Calculated properties

Task: estimate the DFT (r2SCAN) result for AgP₂ in C2/m, #12.
Answer: interband contribution to ε_2 at 0.5 eV 0.00, interband contribution to ε_2 at 0.75 eV 0.00, interband contribution to ε_2 at 1 eV 0.37, interband contribution to ε_2 at 1.25 eV 2.3, interband contribution to ε_2 at 1.5 eV 7.6 and interband contribution to ε_2 at 2 eV 16